Relaxed structures from a DFT study of cyclo[CH(SiCl3)CHCHCHCH] adsorbed on Si/Ti-terminated Ti5Si3(0001)

They can include metastable forms and reference structures, such as a clean host or a free molecule. Learned potentials proposed many of the starting structures, and made any amorphous part.

A slab (C5Cl3H5Si37Ti54, net moment 2.4 μB), relaxed in rev-vdW-DF2 with the first 48 atoms held:
104
Lattice="12.894 0 0 -6.447 11.1665 0 0 0 27.5" pbc="T T F"
Si 6.447 0.807 6
Si 2.525 1.458 6
Si 10.369 1.458 6
Ti 0 1.858 6
Ti 4.838 2.793 6
Ti 8.056 2.793 6
Si 0 4.529 6
Si 3.922 5.18 6
Si 8.972 5.18 6
Ti 6.447 5.58 6
Ti -1.609 6.515 6
Ti 1.609 6.515 6
Si 6.447 8.251 6
Si -2.525 8.902 6
Si 2.525 8.902 6
Ti 0 9.303 6
Ti -4.838 10.237 6
Ti 4.838 10.237 6
Ti 4.298 0 7.276
Ti 8.596 0 7.276
Ti -2.149 3.722 7.276
Ti 2.149 3.722 7.276
Ti -4.298 7.444 7.276
Ti 4.298 7.444 7.276
Ti 1.609 0.929 8.552
Ti 11.285 0.929 8.552
Ti 6.447 1.864 8.552
Si 3.922 2.264 8.552
Si 8.972 2.264 8.552
Si 0 2.915 8.552
Ti 4.838 4.651 8.552
Ti 8.056 4.651 8.552
Ti 0 5.586 8.552
Si -2.525 5.987 8.552
Si 2.525 5.987 8.552
Si 6.447 6.637 8.552
Ti -1.609 8.373 8.552
Ti 1.609 8.373 8.552
Ti 6.447 9.308 8.552
Si -3.922 9.709 8.552
Si 3.922 9.709 8.552
Si 0 10.36 8.552
Ti 4.298 0 9.829
Ti 8.596 0 9.829
Ti -2.149 3.722 9.829
Ti 2.149 3.722 9.829
Ti -4.298 7.444 9.829
Ti 4.298 7.444 9.829
Ti -1.568 6.544 11.03
Ti 1.583 6.534 11.039
Ti 0.002 9.259 11.025
Si 6.447 0.75 11.122
Si 2.54 1.467 11.072
Si 10.339 1.474 11.086
Ti -0.005 1.821 11.076
Ti 4.855 2.8 11.076
Ti 8.023 2.806 11.073
Si 0.003 4.493 11.146
Si 3.88 5.203 11.118
Ti 6.443 5.546 11.085
Si 6.442 8.219 11.084
Si -2.553 8.922 11.136
Si 2.552 8.915 11.104
Ti -4.872 10.251 11.083
Ti 4.863 10.253 11.092
Si 9.014 5.206 11.165
Ti 4.242 0.02 12.53
Ti -2.129 3.685 12.518
Ti 2.149 3.666 12.533
Ti 4.318 7.483 12.537
Ti 8.564 7.487 12.523
Ti 2.202 11.156 12.528
Ti 1.626 0.944 13.469
Ti 11.268 0.934 13.474
Ti 6.45 1.914 13.453
Ti 4.871 4.632 13.465
Si -2.534 5.991 13.491
Si 2.561 5.962 13.53
Ti 1.484 8.299 13.474
Ti 6.439 9.284 13.476
Si 0.003 10.413 13.49
Si 8.948 2.271 13.646
Ti 8.11 4.67 13.614
Ti -1.561 8.348 13.584
Si 3.96 2.282 13.711
Si 0.004 2.879 13.667
Ti -0.015 5.675 13.662
Si 6.445 6.602 13.675
Si -3.959 9.732 13.689
Si 3.941 9.717 13.719
C 0.048 7.492 15.223
H 1.055 7.945 15.488
C -0.168 6.078 15.752
C -1.064 8.282 15.842
H -1.155 9.374 15.771
H 0.735 5.581 16.14
Cl 8.398 4.941 16.226
C -1.902 7.509 16.576
Cl 11.059 2.889 16.836
C -1.317 6.142 16.757
Si -2.574 4.771 17.098
H -2.805 7.865 17.075
H -0.885 6.162 17.789
Cl 9.828 4.984 19.093

A slab (C5Cl3H5Si37Ti54, net moment 2.9 μB), relaxed in rev-vdW-DF2 with the first 48 atoms held:
104
Lattice="12.894 0 0 -6.447 11.1665 0 0 0 27.5" pbc="T T F"
Si 6.447 0.807 6
Si 2.525 1.458 6
Si 10.369 1.458 6
Ti 0 1.858 6
Ti 4.838 2.793 6
Ti 8.056 2.793 6
Si 0 4.529 6
Si 3.922 5.18 6
Si 8.972 5.18 6
Ti 6.447 5.58 6
Ti -1.609 6.515 6
Ti 1.609 6.515 6
Si 6.447 8.251 6
Si -2.525 8.902 6
Si 2.525 8.902 6
Ti 0 9.303 6
Ti -4.838 10.237 6
Ti 4.838 10.237 6
Ti 4.298 0 7.276
Ti 8.596 0 7.276
Ti -2.149 3.722 7.276
Ti 2.149 3.722 7.276
Ti -4.298 7.444 7.276
Ti 4.298 7.444 7.276
Ti 1.609 0.929 8.552
Ti 11.285 0.929 8.552
Ti 6.447 1.864 8.552
Si 3.922 2.264 8.552
Si 8.972 2.264 8.552
Si 0 2.915 8.552
Ti 4.838 4.651 8.552
Ti 8.056 4.651 8.552
Ti 0 5.586 8.552
Si -2.525 5.987 8.552
Si 2.525 5.987 8.552
Si 6.447 6.637 8.552
Ti -1.609 8.373 8.552
Ti 1.609 8.373 8.552
Ti 6.447 9.308 8.552
Si -3.922 9.709 8.552
Si 3.922 9.709 8.552
Si 0 10.36 8.552
Ti 4.298 0 9.829
Ti 8.596 0 9.829
Ti -2.149 3.722 9.829
Ti 2.149 3.722 9.829
Ti -4.298 7.444 9.829
Ti 4.298 7.444 9.829
Ti 0.001 1.809 11.034
Ti -4.875 10.259 11.025
Si 6.449 0.776 11.083
Si 2.552 1.474 11.101
Si 10.332 1.477 11.129
Ti 4.867 2.801 11.088
Ti 8.021 2.81 11.077
Si -0.004 4.47 11.127
Si 3.901 5.181 11.067
Si 8.995 5.193 11.079
Ti 6.446 5.544 11.076
Ti -1.577 6.536 11.096
Ti 1.581 6.508 11.082
Si 6.45 8.208 11.126
Si -2.579 8.931 11.128
Si 2.54 8.912 11.089
Ti -0.02 9.28 11.079
Ti 4.855 10.249 11.117
Ti 4.315 0.045 12.537
Ti 8.572 0.005 12.546
Ti 2.194 3.729 12.535
Ti 10.697 3.738 12.538
Ti 4.273 7.373 12.499
Ti 8.585 7.394 12.53
Ti 1.517 8.324 13.402
Ti 1.528 0.882 13.468
Ti 11.331 0.911 13.542
Ti 6.438 1.84 13.465
Si 0 2.945 13.529
Ti 4.815 4.665 13.465
Ti 8.049 4.656 13.463
Ti -0.013 5.588 13.484
Ti -1.604 8.364 13.483
Ti 6.432 9.41 13.507
Si -3.896 9.688 13.505
Si 3.873 9.633 13.606
Si 3.939 2.282 13.71
Si 8.928 2.283 13.668
Si -2.502 6.003 13.716
Si 2.473 6.001 13.722
Si 6.43 6.623 13.661
Si -0.013 10.324 13.704
C 0.09 0.043 15.23
H 6.984 8.946 15.301
C 4.808 9.62 15.526
H 1.04 0.513 15.587
C 11.759 0.739 15.738
C 6.313 9.765 15.751
C 4.281 10.984 15.816
H 4.319 8.756 15.99
H 9.71 0.008 16.149
H 11.729 1.77 16.084
Si 6.886 9.444 17.521
Cl -4.002 9.851 17.605
Cl 6.563 7.462 17.927
Cl 5.898 10.589 18.892

A slab (C5Cl3H5Si37Ti54, net moment 1 μB), relaxed in rev-vdW-DF2 with the first 48 atoms held:
104
Lattice="12.894 0 0 -6.447 11.1665 0 0 0 27.5" pbc="T T F"
Si 6.447 0.807 6
Si 2.525 1.458 6
Si 10.369 1.458 6
Ti 0 1.858 6
Ti 4.838 2.793 6
Ti 8.056 2.793 6
Si 0 4.529 6
Si 3.922 5.18 6
Si 8.972 5.18 6
Ti 6.447 5.58 6
Ti -1.609 6.515 6
Ti 1.609 6.515 6
Si 6.447 8.251 6
Si -2.525 8.902 6
Si 2.525 8.902 6
Ti 0 9.303 6
Ti -4.838 10.237 6
Ti 4.838 10.237 6
Ti 4.298 0 7.276
Ti 8.596 0 7.276
Ti -2.149 3.722 7.276
Ti 2.149 3.722 7.276
Ti -4.298 7.444 7.276
Ti 4.298 7.444 7.276
Ti 1.609 0.929 8.552
Ti 11.285 0.929 8.552
Ti 6.447 1.864 8.552
Si 3.922 2.264 8.552
Si 8.972 2.264 8.552
Si 0 2.915 8.552
Ti 4.838 4.651 8.552
Ti 8.056 4.651 8.552
Ti 0 5.586 8.552
Si -2.525 5.987 8.552
Si 2.525 5.987 8.552
Si 6.447 6.637 8.552
Ti -1.609 8.373 8.552
Ti 1.609 8.373 8.552
Ti 6.447 9.308 8.552
Si -3.922 9.709 8.552
Si 3.922 9.709 8.552
Si 0 10.36 8.552
Ti 4.298 0 9.829
Ti 8.596 0 9.829
Ti -2.149 3.722 9.829
Ti 2.149 3.722 9.829
Ti -4.298 7.444 9.829
Ti 4.298 7.444 9.829
Ti 4.862 2.804 11.005
Ti 6.449 5.536 11.016
Si 6.447 0.767 11.121
Si 2.574 1.482 11.148
Si 10.337 1.479 11.106
Ti 0.01 1.835 11.091
Ti 8.016 2.817 11.057
Si 0 4.514 11.062
Si 3.893 5.196 11.126
Si 9.016 5.205 11.119
Ti -1.574 6.535 11.073
Ti 1.582 6.537 11.082
Si 6.452 8.189 11.145
Si -2.541 8.912 11.066
Si 2.548 8.918 11.073
Ti 0.005 9.265 11.073
Ti 4.871 10.245 11.094
Ti -4.863 10.252 11.084
Ti -2.084 3.744 12.529
Ti 2.077 3.764 12.531
Ti -4.222 7.471 12.538
Ti 4.245 7.479 12.537
Ti -2.134 11.096 12.533
Ti 2.164 11.13 12.54
Si 3.825 2.215 13.418
Ti 1.566 0.892 13.48
Ti 11.311 0.914 13.45
Ti 6.4 1.98 13.488
Si 9.007 2.267 13.547
Ti 5.008 4.552 13.501
Ti 0.018 5.568 13.464
Si 6.452 6.718 13.452
Ti -1.596 8.375 13.457
Ti 1.632 8.379 13.464
Ti 6.456 9.344 13.48
Ti 8.029 4.65 13.604
Si -0.001 2.861 13.747
Si -2.482 5.992 13.69
Si 2.527 5.99 13.687
Si -3.946 9.724 13.73
Si 3.966 9.735 13.736
Si 0.015 10.336 13.673
H 6.584 1.251 15.321
C 5.706 3.371 15.355
C 6.431 4.669 15.446
C 8.059 2.966 15.488
C 7.855 4.414 15.68
C 6.704 2.3 15.779
H 4.715 3.306 15.827
H 5.967 5.525 15.945
H 8.927 2.522 15.99
H 8.464 5.02 16.35
Si 6.466 1.764 17.57
Cl 4.641 0.848 17.729
Cl 7.948 0.432 18.044
Cl 6.548 3.369 18.831

A slab (C5Cl3H5Si37Ti54, net moment 2.7 μB), relaxed in rev-vdW-DF2 with the first 48 atoms held:
104
Lattice="12.894 0 0 -6.447 11.1665 0 0 0 27.5" pbc="T T F"
Si 6.447 0.807 6
Si 2.525 1.458 6
Si 10.369 1.458 6
Ti 0 1.858 6
Ti 4.838 2.793 6
Ti 8.056 2.793 6
Si 0 4.529 6
Si 3.922 5.18 6
Si 8.972 5.18 6
Ti 6.447 5.58 6
Ti -1.609 6.515 6
Ti 1.609 6.515 6
Si 6.447 8.251 6
Si -2.525 8.902 6
Si 2.525 8.902 6
Ti 0 9.303 6
Ti -4.838 10.237 6
Ti 4.838 10.237 6
Ti 4.298 0 7.276
Ti 8.596 0 7.276
Ti -2.149 3.722 7.276
Ti 2.149 3.722 7.276
Ti -4.298 7.444 7.276
Ti 4.298 7.444 7.276
Ti 1.609 0.929 8.552
Ti 11.285 0.929 8.552
Ti 6.447 1.864 8.552
Si 3.922 2.264 8.552
Si 8.972 2.264 8.552
Si 0 2.915 8.552
Ti 4.838 4.651 8.552
Ti 8.056 4.651 8.552
Ti 0 5.586 8.552
Si -2.525 5.987 8.552
Si 2.525 5.987 8.552
Si 6.447 6.637 8.552
Ti -1.609 8.373 8.552
Ti 1.609 8.373 8.552
Ti 6.447 9.308 8.552
Si -3.922 9.709 8.552
Si 3.922 9.709 8.552
Si 0 10.36 8.552
Ti 4.298 0 9.829
Ti 8.596 0 9.829
Ti -2.149 3.722 9.829
Ti 2.149 3.722 9.829
Ti -4.298 7.444 9.829
Ti 4.298 7.444 9.829
Ti -4.854 10.252 11.014
Si 6.437 0.797 11.06
Si 2.556 1.473 11.096
Si 10.323 1.485 11.15
Ti -0.002 1.782 11.065
Ti 4.858 2.823 11.09
Ti 8.016 2.818 11.072
Si -0.005 4.461 11.131
Si 3.882 5.206 11.1
Si 8.984 5.196 11.073
Ti 6.434 5.553 11.086
Ti -1.585 6.527 11.092
Ti 1.57 6.524 11.075
Si 6.446 8.225 11.103
Si -2.567 8.925 11.13
Si 2.553 8.923 11.104
Ti -0.011 9.287 11.087
Ti 4.864 10.261 11.07
Ti 4.342 0.047 12.535
Ti 8.509 0.028 12.51
Ti 2.168 3.702 12.545
Ti 10.676 3.755 12.529
Ti 8.569 7.398 12.533
Ti 4.309 7.45 12.55
Ti 1.554 0.864 13.444
Ti 1.555 8.341 13.431
Ti 6.473 9.498 13.414
Ti 6.432 1.847 13.463
Si -0.047 2.954 13.532
Ti 4.812 4.677 13.477
Ti 8.041 4.667 13.461
Ti -0.01 5.604 13.472
Ti -1.586 8.352 13.48
Si -3.867 9.677 13.495
Si 3.831 9.728 13.579
Ti 11.262 0.923 13.664
Si 3.943 2.284 13.711
Si 8.925 2.279 13.669
Si -2.506 6.011 13.717
Si 2.494 5.998 13.67
Si 6.437 6.632 13.701
Si -0.01 10.309 13.737
C 0.28 0.056 15.26
H 6.115 8.988 15.327
H 1.351 0.126 15.563
C 4.526 10.524 15.635
C -0.531 1.224 15.694
C 5.957 10.008 15.809
C 11.036 0.791 15.898
H -0.093 2.126 16.114
H 3.703 9.96 16.086
H 10.217 1.387 16.293
Cl -4.505 8.833 17.498
Si 6.454 9.507 17.564
Cl 5.214 7.989 18.169
Cl 6.325 11.061 18.889

A slab (C5Cl3H5Si37Ti54, net moment 0.1 μB), relaxed in rev-vdW-DF2 with the first 48 atoms held:
104
Lattice="12.894 0 0 -6.447 11.1665 0 0 0 27.5" pbc="T T F"
Si 6.447 0.807 6
Si 2.525 1.458 6
Si 10.369 1.458 6
Ti 0 1.858 6
Ti 4.838 2.793 6
Ti 8.056 2.793 6
Si 0 4.529 6
Si 3.922 5.18 6
Si 8.972 5.18 6
Ti 6.447 5.58 6
Ti -1.609 6.515 6
Ti 1.609 6.515 6
Si 6.447 8.251 6
Si -2.525 8.902 6
Si 2.525 8.902 6
Ti 0 9.303 6
Ti -4.838 10.237 6
Ti 4.838 10.237 6
Ti 4.298 0 7.276
Ti 8.596 0 7.276
Ti -2.149 3.722 7.276
Ti 2.149 3.722 7.276
Ti -4.298 7.444 7.276
Ti 4.298 7.444 7.276
Ti 1.609 0.929 8.552
Ti 11.285 0.929 8.552
Ti 6.447 1.864 8.552
Si 3.922 2.264 8.552
Si 8.972 2.264 8.552
Si 0 2.915 8.552
Ti 4.838 4.651 8.552
Ti 8.056 4.651 8.552
Ti 0 5.586 8.552
Si -2.525 5.987 8.552
Si 2.525 5.987 8.552
Si 6.447 6.637 8.552
Ti -1.609 8.373 8.552
Ti 1.609 8.373 8.552
Ti 6.447 9.308 8.552
Si -3.922 9.709 8.552
Si 3.922 9.709 8.552
Si 0 10.36 8.552
Ti 4.298 0 9.829
Ti 8.596 0 9.829
Ti -2.149 3.722 9.829
Ti 2.149 3.722 9.829
Ti -4.298 7.444 9.829
Ti 4.298 7.444 9.829
Ti 4.872 2.813 11.032
Ti 8.02 2.816 11.018
Ti 6.451 5.537 11.035
Si 6.449 0.777 11.128
Si 2.572 1.485 11.13
Si 10.324 1.484 11.124
Ti 0 1.831 11.086
Si 0 4.506 11.078
Si 3.887 5.201 11.145
Si 9.002 5.196 11.111
Ti -1.582 6.532 11.087
Ti 1.574 6.535 11.085
Si 6.448 8.198 11.125
Si -2.548 8.914 11.079
Si 2.546 8.915 11.082
Ti -0.001 9.272 11.085
Ti -4.864 10.252 11.084
Ti 4.862 10.251 11.088
Ti -2.115 3.762 12.533
Ti 2.106 3.754 12.537
Ti -4.246 7.451 12.536
Ti 4.25 7.463 12.537
Ti -2.135 11.115 12.531
Ti 2.136 11.121 12.532
Ti 1.596 0.922 13.479
Ti 11.302 0.918 13.473
Ti 6.458 2.008 13.52
Si 3.884 2.232 13.514
Si 9.008 2.246 13.505
Ti 7.965 4.589 13.489
Ti -0.006 5.561 13.476
Si 6.453 6.673 13.523
Ti -1.622 8.383 13.473
Ti 1.63 8.389 13.479
Ti 6.446 9.317 13.483
Ti 4.906 4.596 13.631
Si -0.006 2.874 13.712
Si -2.507 5.996 13.709
Si 2.491 6.004 13.689
Si -3.958 9.726 13.703
Si 3.955 9.732 13.711
Si -0.001 10.338 13.694
C 6.483 3.728 15.234
H 6.796 1.418 15.447
H 7.422 4.32 15.469
C 5.261 4.433 15.762
C 6.466 2.366 15.986
H 5.335 5.474 16.096
C 4.477 3.477 16.517
C 5.095 2.27 16.596
Cl 9.645 2.551 16.867
H 3.496 3.706 16.936
H 4.708 1.355 17.04
Si 7.682 2.335 17.446
Cl 7.48 0.526 18.389
Cl 7.268 3.862 18.739
